Calculated properties

crystal	case	functional	remark	logarithm of the equilibrium constant (log_10 K) at 25 °C
reaction of [Hf(OH)2(H2O)6]²⁺ with NH3 in water to give [Hf(NH3)(OH)2(H2O)5]²⁺ and H2O	-	r²SCAN-D4/SMD//B3LYP-D4 with no outer waters	not checked against measurements, and ωB97M-V/SMD's mean absolute error on binding constants is 8.1 log units	2.8
[RuO(OH)4](aq) + H2O2(aq) = [RuO(O2)(OH)2(H2O)](aq) + H2O	ligand, in any protonation state: peroxide	r²SCAN-D4/SMD//B3LYP-D4 with 12 explicit outer waters	not checked against measurements, and ωB97M-V/SMD's mean absolute error on binding constants is 1.8 log units; a structure keeps a stray imaginary mode; a ligand is largely a radical, so the oxidation state is only formal	4.5